DFT results

Formula; Space group; Case; Theory; Remark; Result
MgAlIn2; I-4m2, tetragonal; biaxial ε_∥ = -3%, (001) plane; DFT (r2SCAN); doubtful; energy relative to the unstrained cell 6.087 meV/atom
Tl2CdZnF6; P4/mmm; +2.4% biaxial strain in the (001) plane, other dimensions held; DFT (r2SCAN); -; "energy relative to the unstrained cell 9.048 meV/atom; mean in-plane stress, positive in tension 3.610 GPa"
Sr3Ti2ZrO9; P-3m1, trigonal; biaxially strained by +2.4% in the (0001) plane, cell otherwise fixed; DFT (r2SCAN); doubtful: two programs disagree under PBEsol; energy relative to the unstrained cell 18.47 meV/atom
NaCl-type MgTe; -; biaxial ε_∥ = +1%, (001) plane; DFT (r2SCAN); -; "energy relative to the unstrained cell 1.679 meV/atom; mean in-plane stress, positive in tension 1.004 GPa"
Ag2Al2STeSe2; C2, monoclinic; biaxial ε_∥ = -0.5%, (001) plane; PET-OMAD-S (machine-learned potential); -; "energy relative to the unstrained cell 0.287 meV/atom; mean in-plane stress, positive in tension -0.369 GPa"
Pb5SnS5Se; P3m1, trigonal; biaxial ε_∥ = +1.2%, (0001) plane; AM05; -; "energy relative to the unstrained cell 1.817 meV/atom; mean in-plane stress, positive in tension 0.950 GPa"
MgZrN2; I4_1/amd, tetragonal; biaxial ε_∥ = -3%, (001) plane; DFT (r2SCAN); -; "energy relative to the unstrained cell 31.74 meV/atom; mean in-plane stress, positive in tension -15.36 GPa"
famatinite Cu3SbS4; I-42m, tetragonal; biaxial ε_∥ = +1.6%, (100) plane; hybrid DFT (HSE06); -; "energy relative to the unstrained cell 2.522 meV/atom; mean in-plane stress, positive in tension 1.269 GPa"
hexagonal La2O3; P-3m1, trigonal; +2.4% shear deformation between [0001] and [11-20]; PET-MAD-S 1.6+D3(BJ) (machine-learned potential); -; "energy relative to the unstrained cell 1.566 meV/atom; shear stress 1.319 GPa"
Mg2CdHgTe4; P3m1, trigonal; biaxial ε_∥ = +1%, (0001) plane; DFT (r2SCAN); -; "energy relative to the unstrained cell 1.500 meV/atom; mean in-plane stress, positive in tension 0.688 GPa"
rhombohedral perovskite KNbO3; -; +1.5% shear deformation between [11-20] and [1-100]; BLYP; -; "energy relative to the unstrained cell 0.538 meV/atom; shear stress 0.908 GPa"
Mg2SnS3O; Cm, monoclinic; +5.4% shear deformation between [001] and [010]; DFT-PBEsol; -; "energy relative to the unstrained cell 3.178 meV/atom; shear stress 0.888 GPa"